## ordered Sn<sub>0.125</sub>Ge<sub>0.875</sub> (210) (P-43m, No. 215)
DFT-r2SCAN results
surface formation energy: 1.01 J/m^2

## MnThO<sub>3</sub> (110) (Pnma, No. 62)
r2SCAN+U results
surface formation energy: 1.18 J/m^2

## Sr<sub>2</sub>Bi<sub>2</sub>NiMnGe<sub>2</sub>O<sub>12</sub> (110) (Cc, No. 9)
DFT-r2SCAN results
surface formation energy: 0.99 J/m^2

## BaBi<sub>2</sub>O<sub>6</sub> (0001) (P-31m, No. 162)
DFT-r2SCAN results
remark: perhaps lowered by a distortion
surface formation energy: 1.48 J/m^2

## Ni<sub>8</sub>Be<sub>3</sub>AlSi<sub>4</sub> (2-1-16) (R3, No. 146), without spin polarization
DFT-r2SCAN results
surface formation energy: 2.15 J/m^2

## InSn<sub>2</sub>Sb (11-26) (R3m, No. 160)
r2SCAN+rVV10 results
surface formation energy: 0.69 J/m^2

## BaCoPd<sub>4</sub> (10-11) (P-6m2, No. 187)
DFT-PBEsol results
surface formation energy: 1.38 J/m^2

## Hg<sub>4</sub>Po<sub>3</sub>Te (11-20) (P3<sub>1</sub>21, No. 152)
r2SCAN+rVV10 results
surface formation energy: 0.35 J/m^2